Calculated properties

With PBEsol+D3(BJ), we obtain for Ba2SnGeO6 (P4/mmm) (1 + 1 superlattice) (remark: doubtful) a density of states within about 0.4 eV of the Fermi energy of 0.023 states/eV per atom.
Calculations on a two-dimensional (2D) nanosheet of MoTe₂ (bilayer, one layer rotated by 180°, Te at the hollow site) with LDA yield a valence band maximum below the vacuum level of 5.2 eV.